Computed values

* CoSi2 (Fm-3m), Ir migration by the vacancy mechanism, on Co's site, paired with a vacancy of Co, rich limits set by the pure elements or spontaneous vacancies, ignoring other compounds: PBEsol on r2SCAN geometries (remark: the same calculation in r2SCAN missed its lab check; an upper bound; diffusion in real samples may be far faster) diffusion activation energy at the equilibrium vacancy concentration under Co-rich conditions 4.68 eV, diffusion activation energy at the equilibrium vacancy concentration under Si-rich conditions 2.95 eV
* pentatitanium trisilicide (Ti5Si3) (P6_3/mcm), niobium diffusing by the vacancy mechanism, Ti-substitutional, in a pair with V_Ti, rich limits at Δμi = 0 or zero vacancy formation energy, whichever is reached first, without other compounds: RPBE on r2SCAN geometries (remark: the same calculation in r2SCAN missed its lab check; diffusion in real samples may be far faster) diffusion activation energy at the equilibrium vacancy concentration under Ti-rich conditions 5.49 eV, diffusion activation energy at the equilibrium vacancy concentration under Si-rich conditions 4.29 eV
* hafnium diboride (HfB2) (P6/mmm), scandium diffusing by the vacancy mechanism, Hf-substitutional, in a pair with V_Hf, rich limits at Δμi = 0 or zero vacancy formation energy, whichever is reached first, without other compounds: optB86b-vdW on r2SCAN geometries (remark: the same calculation in r2SCAN missed its lab check; may not be converged with the cell's size; diffusion in real samples may be far faster) diffusion activation energy at the equilibrium vacancy concentration under Hf-rich conditions 11.29 eV, diffusion activation energy at the equilibrium vacancy concentration under B-rich conditions 8.17 eV
* molybdenum monocarbide (MoC) (P-6m2), gallium diffusing by the vacancy mechanism, Mo-substitutional, in a pair with V_Mo, rich limits at Δμi = 0 or zero vacancy formation energy, whichever is reached first, without other compounds: PBEsol on r2SCAN geometries (remark: the same calculation in r2SCAN missed its lab check; diffusion in real samples may be far faster) diffusion activation energy at the equilibrium vacancy concentration under Mo-rich conditions 8.70 eV, diffusion activation energy at the equilibrium vacancy concentration under C-rich conditions 8.25 eV
* palladium silicide (Pd2Si) (P-62m), nickel diffusing by the vacancy mechanism, Pd-substitutional, in a pair with V_Pd, rich limits at Δμi = 0 or zero vacancy formation energy, whichever is reached first, without other compounds: RPBE on r2SCAN geometries (remark: the same calculation in r2SCAN missed its lab check; diffusion in real samples may be far faster) diffusion activation energy at the equilibrium vacancy concentration under Pd-rich conditions 2.42 eV, diffusion activation energy at the equilibrium vacancy concentration under Si-rich conditions 1.43 eV
* iridium monosilicide (IrSi) (Pnma), beryllium diffusing by the vacancy mechanism, Si sublattice, paired with V_Si, lattice parameters b < a < c, rich limits at the elemental references or the onset of spontaneous vacancy formation, other compounds not considered: PBEsol on r2SCAN geometries (remark: the same calculation in r2SCAN missed its lab check; diffusion in real samples may be far faster) diffusion activation energy at the equilibrium vacancy concentration under Ir-rich conditions 2.95 eV, diffusion activation energy at the equilibrium vacancy concentration under Si-rich conditions 4.41 eV
* titanium disilicide (TiSi2) (Cmcm), iridium diffusing by the vacancy mechanism, substituting for Ti, with an Ti vacancy partner, cell setting a < c < b, rich conditions bounded by the elemental phases or by spontaneous vacancy formation, other compounds neglected: DFT-r2SCAN (remark: this method missed its lab check; diffusion in real samples may be far faster) diffusion activation energy at the equilibrium vacancy concentration under Ti-rich conditions 6.61 eV, diffusion activation energy at the equilibrium vacancy concentration under Si-rich conditions 5.20 eV
* AlSc (Pm-3m), ruthenium diffusing by the vacancy mechanism, Al-substitutional, in a pair with V_Al, rich limits at Δμi = 0 or zero vacancy formation energy, whichever is reached first, without other compounds: DFT-r2SCAN (remark: this method missed its lab check; the whole cell distorts, so it may depend on the cell's size; an upper bound; diffusion in real samples may be far faster) diffusion activation energy at the equilibrium vacancy concentration under Sc-rich conditions 3.24 eV, diffusion activation energy at the equilibrium vacancy concentration under Al-rich conditions 4.22 eV
* TiB2 (P6/mmm), Sc migration by the vacancy mechanism, on Ti's site, paired with a vacancy of Ti, rich limits set by the pure elements or spontaneous vacancies, ignoring other compounds: RPBE on r2SCAN geometries (remark: the same calculation in r2SCAN missed its lab check; may not be converged with the cell's size; diffusion in real samples may be far faster) diffusion activation energy at the equilibrium vacancy concentration under Ti-rich conditions 10.78 eV, diffusion activation energy at the equilibrium vacancy concentration under B-rich conditions 7.67 eV
* niobium disilicide (NbSi2) (P6_222), gold diffusing by the vacancy mechanism, Si-substitutional, in a pair with V_Si, rich limits at Δμi = 0 or zero vacancy formation energy, whichever is reached first, without other compounds: optB86b-vdW on r2SCAN geometries (remark: the same calculation in r2SCAN missed its lab check; diffusion in real samples may be far faster) diffusion activation energy at the equilibrium vacancy concentration under Nb-rich conditions 2.25 eV, diffusion activation energy at the equilibrium vacancy concentration under Si-rich conditions 3.05 eV
* MoSi2 (I4/mmm), Mn migration by the vacancy mechanism, on Mo's site, paired with a vacancy of Mo, rich limits set by the pure elements or spontaneous vacancies, ignoring other compounds: PBEsol on r2SCAN geometries (remark: the same calculation in r2SCAN missed its lab check; may not be converged with the cell's size; an upper bound; a lower path may be missing; diffusion in real samples may be far faster) diffusion activation energy at the equilibrium vacancy concentration under Mo-rich conditions 9.90 eV, diffusion activation energy at the equilibrium vacancy concentration under Si-rich conditions 8.10 eV
* RuTi (Pm-3m), osmium diffusing by the vacancy mechanism, Ru-substitutional, in a pair with V_Ru, rich limits at Δμi = 0 or zero vacancy formation energy, whichever is reached first, without other compounds: DFT-r2SCAN (remark: this method missed its lab check; diffusion in real samples may be far faster) diffusion activation energy at the equilibrium vacancy concentration under Ru-rich conditions 8.08 eV, diffusion activation energy at the equilibrium vacancy concentration under Ti-rich conditions 6.38 eV
* zirconium carbide (ZrC) (Fm-3m), cadmium diffusing by the vacancy mechanism, C-substitutional, in a pair with V_C, rich limits at Δμi = 0 or zero vacancy formation energy, whichever is reached first, without other compounds: PBEsol on r2SCAN geometries (remark: the same calculation in r2SCAN missed its lab check; diffusion in real samples may be far faster) diffusion activation energy at the equilibrium vacancy concentration under Zr-rich conditions 3.15 eV, diffusion activation energy at the equilibrium vacancy concentration under C-rich conditions 4.11 eV
* zirconium disilicide (ZrSi2) (Cmcm), zinc diffusing by the vacancy mechanism, on Si's site, paired with a Si vacancy, axes c < a < b, rich limits from the pure elements or spontaneous vacancy formation, competing phases ignored: DFT-r2SCAN (remark: this method missed its lab check; diffusion in real samples may be far faster) diffusion activation energy at the equilibrium vacancy concentration under Zr-rich conditions 1.48 eV, diffusion activation energy at the equilibrium vacancy concentration under Si-rich conditions 2.27 eV
* niobium trialuminide (NbAl3) (I4/mmm), rhenium diffusing by the vacancy mechanism, Re_Al + V_Al start, lowest-energy pair with Re on the Nb site, rich limits from the elemental phases or spontaneous vacancy formation, competing phases ignored: PBEsol on r2SCAN geometries (remark: the same calculation in r2SCAN missed its lab check; an upper bound; diffusion in real samples may be far faster) diffusion activation energy at the equilibrium vacancy concentration under Nb-rich conditions 2.44 eV, diffusion activation energy at the equilibrium vacancy concentration under Al-rich conditions 3.00 eV
* hafnium (Hf) (P6_3/mmc), cadmium diffusing by the vacancy mechanism, on the Hf sublattice, in a pair with one Hf vacancy: RPBE on r2SCAN geometries (remark: the same calculation in r2SCAN missed its lab check on differences between solutes) activation energy of diffusion with equilibrium vacancies 3.03 eV, activation energy of diffusion at a fixed vacancy concentration 0.79 eV
* tantalum carbide (TaC) (Fm-3m), sodium diffusing by the vacancy mechanism, Ta-substitutional, in a pair with V_Ta, rich limits at Δμi = 0 or zero vacancy formation energy, whichever is reached first, without other compounds: RPBE on r2SCAN geometries (remark: the same calculation in r2SCAN missed its lab check; diffusion in real samples may be far faster) diffusion activation energy at the equilibrium vacancy concentration under Ta-rich conditions 7.80 eV, diffusion activation energy at the equilibrium vacancy concentration under C-rich conditions 7.39 eV
* vanadium aluminum carbide (V2AlC) (P6_3/mmc), germanium diffusing by the vacancy mechanism, on the Al sublattice, in a pair with one Al vacancy: optB86b-vdW on r2SCAN geometries (remark: the same calculation in r2SCAN missed its lab check; diffusion in real samples may be far faster) equilibrium-vacancy diffusion activation energy with μ_Al set to bulk Al 3.42 eV
* zirconium (Zr) (P6_3/mmc), indium diffusing by the vacancy mechanism, on the Zr sublattice, in a pair with one Zr vacancy: DFT-r2SCAN (remark: this method missed its lab check on differences between solutes) activation energy of diffusion with equilibrium vacancies 3.08 eV, activation energy of diffusion at a fixed vacancy concentration 0.78 eV
* tungsten carbide (WC) (P-6m2), beryllium diffusing by the vacancy mechanism, C-substitutional, in a pair with V_C, rich limits at Δμi = 0 or zero vacancy formation energy, whichever is reached first, without other compounds: optB86b-vdW on r2SCAN geometries (remark: the same calculation in r2SCAN missed its lab check; diffusion in real samples may be far faster) diffusion activation energy at the equilibrium vacancy concentration under W-rich conditions 4.82 eV, diffusion activation energy at the equilibrium vacancy concentration under C-rich conditions 5.31 eV
* NiSi2 (Fm-3m), Li migration by the vacancy mechanism, on Si's site, paired with a vacancy of Si, rich limits set by the pure elements or spontaneous vacancies, ignoring other compounds: RPBE on r2SCAN geometries (remark: the same calculation in r2SCAN missed its lab check; may not be converged with the cell's size; an upper bound; diffusion in real samples may be far faster) diffusion activation energy at the equilibrium vacancy concentration under Ni-rich conditions 1.61 eV, diffusion activation energy at the equilibrium vacancy concentration under Si-rich conditions 2.08 eV
* niobium nitride (NbN) (P-6m2), indium diffusing by the vacancy mechanism, Nb-substitutional, in a pair with V_Nb, rich limits at Δμi = 0 or zero vacancy formation energy, whichever is reached first, without other compounds: RPBE on r2SCAN geometries (remark: the same calculation in r2SCAN missed its lab check; diffusion in real samples may be far faster) diffusion activation energy at the equilibrium vacancy concentration under Nb-rich conditions 5.55 eV, diffusion activation energy at the equilibrium vacancy concentration under N-rich conditions 3.64 eV
* ruthenium monosilicide (RuSi) (Pm-3m), lithium diffusing by the vacancy mechanism, Ru-substitutional, in a pair with V_Ru, rich limits at Δμi = 0 or zero vacancy formation energy, whichever is reached first, without other compounds: DFT-r2SCAN (remark: this method missed its lab check; an upper bound; sensitive to the numerical settings; diffusion in real samples may be far faster) diffusion activation energy at the equilibrium vacancy concentration under Ru-rich conditions 4.82 eV, diffusion activation energy at the equilibrium vacancy concentration under Si-rich conditions 4.55 eV
* Mo (Im-3m), Be migration by the vacancy mechanism, on Mo's site, paired with a vacancy of Mo: DFT-r2SCAN (remark: this method missed its lab check on differences between solutes) activation energy of diffusion with equilibrium vacancies 4.40 eV, activation energy of diffusion at a fixed vacancy concentration 1.29 eV